First-principles data

Crystal	Space group	System	Theory	Remark	Calculated widest DOS gap near the Fermi level E_F [eV]	Calculated gap between the highest occupied and lowest unoccupied levels [eV]	observed
willemite-II trisilicon tetranitride	I-43d	oxygen-on-nitrogen substitution (ON), 1 out of 16	AM05	-	3.708	0.000	undoped Si3N4 (amorphous): band gap 5.0 eV (298 K)
Al2SbAs	P-4m2	-	PBE+D3(BJ)	-	0.833	0.833	-
Sb2Se2Te	R3m	neutral vacancy on the tellurium sublattice (VTe), 35-atom simulation cell, +2% equibiaxial strain parallel to (0001)	PBE0@PBE	-	1.119	1.119	-
elemental selenium	P3121	-	PBE+D3	-	0.437	0.437	band gap 1.74 eV (hexagonal, 300 K)
In6NP5	P2	-	B3LYP	-	1.005	1.005	-
zinc(II) oxide	P42/mnm	neutral zinc interstitial (Zn_i), 32-atom simulation cell, +3% equibiaxial strain parallel to (001)	PBE+D3	-	0.240	0.075	undoped ZnO (phase not stated): band gap 3.44 eV (direct, extrapolated to 0 K)
GeSi2	C2/m	neutral H interstitial, 36-atom cell	PBE	-	0.286	0.000	-
HfSiC2	R3m	arsenic-on-carbon substitution (AsC) (next to 1 Hf and 3 Si), 1 out of 14	PBE	doubtful: the moment doesn't fit the electron count, so bands are partly filled on this k-mesh	1.242	0.000	-